- clean (100)-oriented TiN surface, reaction MoCl5 → MoCl4* + Cl* at a full inhibitor layer of phenol (bound by phenol → C6H5O* + ½ H2; 5.6 per nm²), less one molecule per cell,, 1.78 nm² of surface per supercell: r2SCAN+rVV10 (remark: not checked against measurements; the top may be a constrained point on the way into the layer) transition-state energy relative to the separated reactants -0.28 eV, ΔE‡ shift of the TS level by the inhibitor (inhibited − uninhibited, best site on each) 5.35 eV
- bare W(110), trichloro(cyclopentadienyl)hafnium adsorbed on a full inhibitor layer of aniline (bound by aniline → C6H6N* + ½ H2; 2.7 per nm²), 1.48 nm² cell: transition-state theory on optB88-vdW//r2SCAN+rVV10 (remark: not checked against measurements; with estimated vibrations) activation energy for molecular desorption from the Arrhenius equation at 250 °C 0.75 eV, log10 of the rate constant for non-dissociative desorption in s⁻¹ at 150 °C 8.8, log10 of the rate constant for non-dissociative desorption in s⁻¹ at 250 °C 10.6, log10 of the rate constant for non-dissociative desorption in s⁻¹ at 350 °C 11.7